DFT results

tetragonal GdErV2O8 (No. 119)
functional: DFT (PBE)
largest spin moment on one atom: 6.822 μB

ordered Ge0.5Sn0.5I2, isolated sheet, +1.5% biaxial strain in its plane
functional: PBEsol+D3
calculated band gap: 1.81 eV

tetragonal LuScNiO4 (No. 107)
functional: DFT (PBEsol)
energy of formation: -2.52 eV per atom

B1 aluminium nitride, +2% biaxial strain in the (111) plane, other dimensions held
functional: MACE-MPA-0 (machine-learned potential)
energy relative to the unstrained cell: 13.27 meV/atom
mean in-plane stress, positive in tension: 12.11 GPa

LiTlSnSb2 (P-4m2)
functional: DFT (PBE)
volume: 35.7 Å³ per atom

tetragonal Tl2SbBi (No. 123), +2% uniaxial strain along [001], other dimensions held
functional: DFT (r2SCAN)
calculated band gap: 0.00 eV

tetragonal Ga2AlNAs2 (No. 119)
functional: DFT (PBEsol)
volume: 18.4 Å³ per atom

cubic KLaZrRuO6 (No. 216)
functional: vdW-DF-cx
remark: doubtful: it includes the strain energy of another functional's geometry
energy of formation: -2.67 eV per atom

monoclinic ZrSn3S6Te2 (No. 8), +3.6% biaxial strain in the (001) plane, other dimensions held
functional: DFT (PBE)
density of states within about 0.4 eV of the Fermi level: 0.253 states/eV per atom
mean in-plane stress, positive in tension: 1.431 GPa

rhombohedral PbSnTe2 (No. 166)
functional: PET-OMat-S (machine-learned potential)
elastic constant C44: 34.21 GPa
Poisson's ratio (Hill average): 0.279
longitudinal speed of sound in a polycrystal: 3.013 km/s
transverse speed of sound in a polycrystal: 1.667 km/s
elastic Debye temperature: 170.3 K
experimental value: Pb0.50Sn0.50Te (alloy, NaCl type, Fm-3m): Debye temperature 181.7 K (6.8e+19 carriers per cm³, from elastic constants)

WCu (Pmma)
functional: DFT (PBE)
energy of formation: 0.39 eV per atom

rhombohedral La4Y2O9 (No. 146), -1% biaxial strain in the (0001) plane
functional: DFT (PBE)
hole mass (harmonic mean over directions): 2.297 m_e

cubic cadmium monoxide (No. 216)
functional: MACE-MPA-0 (machine-learned potential)
elastic Debye temperature: 221.2 K
experimental value: CdO (Fm-3m): Debye temperature 450 K

Ga2Al3As4Sb (R3m)
functional: DFT (PBEsol)
calculated smallest direct gap: 0.216 eV

In2GaSe3 (P-3m1)
functional: DFT (PBEsol)
density of states within about 0.2 eV of the Fermi level: 0.388 states/eV per atom

monoclinic Fe3CoPdNi (No. 8), -1.2% uniaxial strain along [001]
functional: EAM (force field)
energy relative to the unstrained cell: 0.589 meV/atom
uniaxial stress, positive in tension: -1.328 GPa